First-principles data

According to r2SCAN+rVV10, the point defect Ta_Ge in ordered GeSe0.25S0.75 (P-1, No. 2) (atomically ordered alloy, substitution at the 2i Wyckoff site, 3 neighbouring S atoms, average site–S distance 2.44 Å) has a nearest-neighbour Ta–S distance, charge state +3 of 2.28 Å, a Ta off-site displacement, q = +3 of 0.77 Å, a nearest-neighbour Ta–S distance, charge state +2 of 2.36 Å, a Ta off-site displacement, q = +2 of 0.62 Å, a nearest-neighbour Ta–S distance, charge state +1 of 2.39 Å and a Ta off-site displacement, q = +1 of 0.76 Å.